Calculated properties

1. near-interface O vacancy complexed with 2 H atoms at a-HfO2/monolayer WS2, 1.1 Å from interface 1 on the amorphous HfO2 side: HSE06+D3(BJ) (remark: one site in one model; the defect moves or rebonds away from this site; a lower structure may be missing; the passivant doesn't stay bonded at the defect; not checked against measurements) binding energy (positive if bound) relative to 2 free H atoms (Fermi level at the VBM of monolayer WS2) 7.86 eV, binding energy (positive if bound) relative to 2 free H atoms (Fermi level at mid-gap of monolayer WS2) 5.79 eV
2. N-vacancy–2H complex near the interface of a Si3N4 overlayer on the polar Al0.25Ga0.75N faces, depth 1.4 Å in Al0.25Ga0.75N from interface 1 between metal-polar (0001) Al0.25Ga0.75N and Si3N4: HSE06 hybrid DFT (remark: one site in one model; the passivant doesn't stay bonded at the defect; its depth differs with its charge; not checked against measurements) binding energy (positive if bound) relative to 2 free H atoms (charge +3 before and after) 7.29 eV, binding energy (positive if bound) relative to 2 free H atoms (charge +2 before and after) 5.66 eV, binding energy (positive if bound) relative to 2 free H atoms (Fermi level at the VBM of Al0.25Ga0.75N) 7.29 eV, binding energy (positive if bound) relative to 2 free H atoms (Fermi level at mid-gap of Al0.25Ga0.75N) 4.87 eV
3. (V_N + 2H) defect near the interface of Si2N2O with the Si(001) substrate, in the silicon, 0.2 Å away from interface 1: HSE06 hybrid DFT (remark: one site in one model; not checked against measurements) binding energy (positive if bound) relative to 2 free H atoms (charge 0 before and after) 4.91 eV, binding energy (positive if bound) relative to 2 free H atoms (charge -1 before and after) 4.68 eV, binding energy (positive if bound) relative to 2 free H atoms (Fermi level at the CBM of Si) 4.68 eV
4. Si vacancy with added 2 H near the interface of HfO2 on Si(001), 3.1 Å inside the Si from interface 1, where its top (001) surface meets HfO2: HSE06 hybrid DFT (remark: one site in one model; not checked against measurements) binding energy (positive if bound) relative to 2 free H atoms (charge -1 before and after) 5.93 eV, binding energy (positive if bound) relative to 2 free H atoms (charge -2 before and after) 5.37 eV, binding energy (positive if bound) relative to 2 free H atoms (Fermi level at the CBM of Si) 5.74 eV
5. Zn vacancy with added 2 H near the interface of amorphous Al2O3 on ZnO(11-20), 2.3 Å deep in ZnO, measured from interface 1: HISS (remark: one site in one model; the defect moves or rebonds away from this site; not checked against measurements) binding energy (positive if bound) relative to 2 free H atoms (charge +2 before and after) 10.26 eV, binding energy (positive if bound) relative to 2 free H atoms (Fermi level at the VBM of ZnO) 10.26 eV
6. a Si vacancy with added 2 H near the interface of nitrided SiO2 on 4H-SiC(11-20), 2.2 Å into the 4H-SiC from interface 1: HSE06 hybrid DFT (remark: one site in one model; a broken-symmetry spin state; not checked against measurements) binding energy (positive if bound) relative to 2 free H atoms (charge -1 before and after) 8.67 eV
7. an O vacancy with added 2 H near the interface of HfO2 on GaN(0001), 0.8 Å into the amorphous HfO2 from interface 1, the Ga face, (0001), of GaN against HfO2: HSE06 hybrid DFT (remark: one site in one model; includes a wider rearrangement of the stack; a lower structure may be missing; the passivant doesn't stay bonded at the defect; not checked against measurements) binding energy (positive if bound) relative to 2 free H atoms (Fermi level at the VBM of GaN) 8.22 eV
8. N-vacancy–2H complex near the interface of a Si3N4 overlayer on the polar GaN faces, 5.1 Å deep in a-Si3N4 on Ga-face GaN (0001), interface 1: r2SCAN meta-GGA (remark: one site in one model; includes a wider rearrangement of the stack; the passivant doesn't stay bonded at the defect; not checked against measurements) binding energy (positive if bound) relative to 2 free H atoms (charge +1 before and after) 5.27 eV, binding energy (positive if bound) relative to 2 free H atoms (Fermi level at mid-gap of GaN) 5.51 eV, binding energy (positive if bound) relative to 2 free H atoms (Fermi level at the CBM of GaN) 4.79 eV
9. complex of one oxygen vacancy and 2 hydrogen atoms near the interface of orthorhombic-phase Hf0.5Zr0.5O2(100) on amorphous SiO2, 5.7 Å from interface 1 on the amorphous SiO2 side: r2SCAN meta-GGA (remark: one site in one model; includes a wider rearrangement of the stack; not checked against measurements) binding energy (positive if bound) relative to 2 free H atoms (charge +2 before and after) 6.48 eV, binding energy (positive if bound) relative to 2 free H atoms (charge +1 before and after) 4.24 eV, binding energy (positive if bound) relative to 2 free H atoms (Fermi level at the VBM of orthorhombic Hf0.5Zr0.5O2) 6.48 eV, binding energy (positive if bound) relative to 2 free H atoms (Fermi level at mid-gap of orthorhombic Hf0.5Zr0.5O2) 6.48 eV
10. Si vacancy with added 2 H near the interface of Si4O5N2 on Si(001), in the silicon, 1.0 Å away from interface 1: HSE06 hybrid DFT (remark: one site in one model; its rebonding leaves an atom further out short of a bond; not checked against measurements) binding energy (positive if bound) relative to 2 free H atoms (charge +2 before and after) 5.68 eV
11. (V_O + 2H) defect near the interface of HfO2 with the Ge(001) substrate, 0.4 Å into amorphous HfO2 from interface 1, the upper Ge(001) face against HfO2: r2SCAN meta-GGA (remark: one site in one model; includes a wider rearrangement of the stack; the carrier is trapped on other atoms nearby; not checked against measurements) binding energy (positive if bound) relative to 2 free H atoms (charge +1 before and after) 5.93 eV
12. defect complex V_O + 2 H near the heterointerface of a monoclinic HfO2(001) film on amorphous SiO2, 6.2 Å from interface 1 on the amorphous SiO2 side: r2SCAN meta-GGA (remark: one site in one model; includes a wider rearrangement of the stack; the passivant doesn't stay bonded at the defect; an unsure charge correction; not checked against measurements) binding energy (positive if bound) relative to 2 free H atoms (Fermi level at the VBM of monoclinic HfO2) 11.33 eV
13. V_O–2H complex near the interface of a-Al2O3 on a-SiO2, 2.6 Å from interface 1 on the amorphous Al2O3 side: r2SCAN meta-GGA (remark: one site in one model; not checked against measurements) binding energy (positive if bound) relative to 2 free H atoms (charge 0 before and after) 6.23 eV, binding energy (positive if bound) relative to 2 free H atoms (Fermi level at the CBM of amorphous Al2O3) 6.23 eV
14. (V_N + 2H) defect near the interface of Si3N4 with the Si(001) substrate, 0.3 Å from interface 1 on the amorphous Si3N4 side: HISS (remark: one site in one model; the carrier is trapped on other atoms nearby; the defect moves or rebonds away from this site; the passivant doesn't stay bonded at the defect; a nearby site is lower; a lower state of another sort isn't counted; includes a wider rearrangement of the stack; not checked against measurements) binding energy (positive if bound) relative to 2 free H atoms (charge 0 before and after) 6.53 eV
15. O vacancy with added 2 H near the interface of SiO2 on Si(001) (model 3), 5.6 Å from interface 1 on the amorphous SiO2 side: HSE06 hybrid DFT (remark: one site in one model; includes a wider rearrangement of the stack; the passivant doesn't stay bonded at the defect; its depth differs with its charge; not checked against measurements) binding energy (positive if bound) relative to 2 free H atoms (charge +2 before and after) 3.52 eV